Simulation summary

DFT (r2SCAN) predicts that a Ga atom (bonded to 5 O; 3.50 Å from the defect) at an O vacancy holding one H (charge +1; as H on metal; the missing O was bonded to 1 Ga and 3 Zn; nearest metals Ga at 1.8 Å, Zn at 1.9 Å, Zn at 2.9 Å, Zn at 3.1 Å and Ga at 3.3 Å) in amorphous InGaZnO4 cooled from the melt at 3 K/ps (remark: such values missed their lab check; a learned potential made the glass; includes a lasting rearrangement of the glass) has a nuclear quadrupole coupling constant C_Q of ⁷¹Ga of -7.4 MHz and an EFG tensor asymmetry of 0.62.